Computed values

clean molybdenum (110) surface, reaction [C3H5O]* + MoCl5 → Cl* + [C3H5O]MoCl4* at a full inhibitor layer of acetone (bound by acetone → C3H5O* + ½ H2; 4.6 per nm²), lateral cell area 1.54 nm², under 10 Pa of gas by transition-state theory on optB88-vdW//r2SCAN+rVV10 (remark: not checked against measurements; each molecule is taken to wait as the bound ion; from a constrained structure, not a true saddle; the top may be a constrained point on the way into the layer; with estimated vibrations) -> log10 of the reverse rate constant in s⁻¹ at 400 °C 11.2
methyl-functionalized amorphous SiO2 (model of SiOCH) with 2.8 Si-CH3/nm² and 1.4 OH/nm², reaction O-H* + SiH2(NEt2)2 → O-SiH2(NEt2)* + HNEt2 (SiH2(NEt2)2 = bis(diethylamino)silane) at a full inhibitor layer of (dimethylamino)trimethylsilane (bound by SiMe3(NMe2) + H* → SiC3H9* + C2H7N; 0.7 per nm²), lateral cell area 1.45 nm², under 10 Pa of gas by transition-state theory on r2SCAN+rVV10 (remark: not checked against measurements; a higher saddle may lie on the way; an unconfirmed saddle; one patch of a glass that a learned potential made; the by-product is still bonded; the slab may have a lower form; with estimated vibrations) -> log10 of the reverse rate constant in s⁻¹ at 250 °C 3.7
bare Ru(0001), reaction RuO4 → RuO3* + O* at a full inhibitor layer of methanethiol (bound by MeSH → CH3S* + ½ H2; 6.3 per nm²), 1.57 nm² cell, gas at 10 Pa by transition-state theory on rev-vdW-DF2//r2SCAN+rVV10 (remark: not checked against measurements; an unconfirmed saddle; other bonds change too; the inhibitors move aside, over an unknown barrier; with estimated vibrations) -> log10 of the reverse rate constant in s⁻¹ at 250 °C 7.1, log10 of the reactive sticking coefficient at 250 °C 0.0
clean tungsten (110) surface, reaction acetone → C3H5O* + H* (by C-H scission), lateral cell area 1.13 nm², under 10 Pa of gas by transition-state theory on optB88-vdW//r2SCAN+rVV10 (remark: r2SCAN+rVV10 missed its lab check on sticking probabilities) -> log10 of the reverse rate constant in s⁻¹ at 250 °C 4.4, log10 of the reactive sticking coefficient at 250 °C 0.0
bare Cu(111), reaction HfCp(NMe2)3 → C11H22HfN3* + H* (by C-H scission; HfCp(NMe2)3 = (cyclopentadienyl)tris(dimethylamido)hafnium) at a full inhibitor layer of acetylacetone (enol) (bound by Hacac → C5H7O2* + ½ H2; 2.7 per nm²), 1.48 nm² cell, gas at 10 Pa by transition-state theory on r2SCAN+rVV10 (remark: not checked against measurements; a product has no bond to the surface, and might desorb; the inhibitors move aside, over an unknown barrier; with estimated vibrations) -> log10 of the reverse rate constant in s⁻¹ at 250 °C 10.1
clean TiN(100), reaction [C2H3O2]* + WCl5 → Cl* + [C2H3O2]WCl4* at a full inhibitor layer of acetic acid (bound by AcOH → C2H3O2* + ½ H2; 5.6 per nm²), lateral cell area 1.78 nm², under 10 Pa of gas by transition-state theory on r2SCAN+rVV10 (remark: not checked against measurements; an unconfirmed saddle; each molecule is taken to wait as the bound ion; in the adsorbed product the ligand only bridges to the surface; with estimated vibrations) -> log10 of the reverse rate constant in s⁻¹ at 400 °C 10.9
OH-terminated amorphous HfO2 (6.7 OH nm⁻²), reaction O-H* + Ru(EtCp)2 → O-Ru(EtCp)* + EtCpH (Ru(EtCp)2 = bis(ethylcyclopentadienyl)ruthenium) at a full inhibitor layer of acetic acid (bound by AcOH + OH* → C2H3O2* + H2O; 6.7 per nm²), less one molecule per cell,, lateral cell area 1.19 nm², under 10 Pa of gas by transition-state theory on rev-vdW-DF2//r2SCAN+rVV10 (remark: not checked against measurements; a surface atom is drawn up, over an unknown barrier; an unconfirmed saddle; one patch of a glass that a learned potential made; other bonds change too; with estimated vibrations) -> log10 of the reverse rate constant in s⁻¹ at 250 °C 8.0
amorphous Al2O3 with 7.2 OH per nm², reaction O-H* + SiH2Cl2 → O-SiH2Cl* + HCl, 1.11 nm² cell, gas at 10 Pa by transition-state theory on HSE06-D3(BJ)//r2SCAN+rVV10 (remark: r2SCAN+rVV10 missed its lab check on sticking probabilities; one patch of a glass that a learned potential made; other bonds change too; the saddle covers only part of the step; the slab has a lower form) -> log10 of the reverse rate constant in s⁻¹ at 250 °C 8.5, log10 of the reactive sticking coefficient at 250 °C 0.0
clean (001) surface of C54-type TiSi2, reaction MoO2Cl2 → MoOCl2* + O* at a full inhibitor layer of pyridine (bound by pyridine → C5H4N* + H*; 3.8 per nm²), lateral cell area 1.57 nm², under 10 Pa of gas by transition-state theory on optB88-vdW//r2SCAN+rVV10 (remark: not checked against measurements; a lower path may exist; from a constrained structure, not a true saddle; the rate leaves out the wait in a deeper state, so may be far too fast; the slab has a lower form; the top may be a constrained point on the way into the layer; with estimated vibrations) -> log10 of the reverse rate constant in s⁻¹ at 400 °C 6.2
amorphous Si3N4 with 4.3 NH2 and 4.3 NH per nm², reaction N-H* + MoCl5 → N-MoCl4* + HCl at a full inhibitor layer of 2,2,6,6-tetramethyl-3,5-heptanedione (enol) (bound by Hthd + NH2* → C11H19O2* + NH3; 1.7 per nm²), 1.16 nm² cell, gas at 10 Pa by transition-state theory on HSE06-D3(BJ)//r2SCAN+rVV10 (remark: not checked against measurements; a higher saddle may lie on the way; from a constrained structure, not a true saddle; its edge-sharing tetrahedra may be unusually reactive; one patch of a glass that a learned potential made; the by-product is still bonded; the slab has a lower form; with estimated vibrations) -> log10 of the reverse rate constant in s⁻¹ at 400 °C 11.3
OH-terminated amorphous TiO2 (4.1 OH nm⁻²), reaction [C6H6N]* + MoCl5 → Cl* + [C6H6N]MoCl4 at a full inhibitor layer of aniline (bound by aniline + OH* → C6H6N* + H2O; 2.7 per nm²), lateral cell area 1.46 nm², under 10 Pa of gas by transition-state theory on optB88-vdW//r2SCAN+rVV10 (remark: not checked against measurements; from a constrained structure, not a true saddle; in the adsorbed product the ligand only bridges to the surface; one patch of a glass that a learned potential made; the products lie above the transition state; with estimated vibrations) -> log10 of the reverse rate constant in s⁻¹ at 400 °C 11.7
bare NiAl(110), reaction MoO2Cl2 → MoO2Cl* + Cl*, 0.92 nm² cell, gas at 10 Pa by transition-state theory on r2SCAN+rVV10 (remark: this method missed its lab check on sticking probabilities; a higher saddle may lie on the way) -> log10 of the reverse rate constant in s⁻¹ at 250 °C 10.2
clean platinum (111) surface, reaction MoF6 → MoF5* + F*, lateral cell area 1.07 nm², under 10 Pa of gas by transition-state theory on optB88-vdW//r2SCAN+rVV10 (remark: r2SCAN+rVV10 missed its lab check on sticking probabilities; a higher saddle may lie on the way; its electronic state is in doubt) -> log10 of the reverse rate constant in s⁻¹ at 250 °C 10.9
amorphous MoO3 with 4.1 OH/nm² (model of the native oxide on Mo), reaction O-H* + HfI4 → O-HfI3* + HI, lateral cell area 1.46 nm², under 10 Pa of gas by transition-state theory on rev-vdW-DF2//r2SCAN+rVV10 (remark: this method missed its lab check on sticking probabilities; one patch of a glass that a learned potential made) -> log10 of the reverse rate constant in s⁻¹ at 250 °C 8.5, log10 of the reactive sticking coefficient at 250 °C 0.0